hcp Ru (10-11)[1-210] symmetric tilt grain boundary containing Re, A = 0.66 nm² per solute; r2SCAN (remark: this method missed its lab check); solute segregation energy to the lowest-energy site from a substitutional site in bulk Ru (negative if bound): -0.07 eV